- monoclinic Mg3Pt2Al4 [C2/m]: r²SCAN ⟨d⟩ from the Al site to its 10 NNs 2.838 Å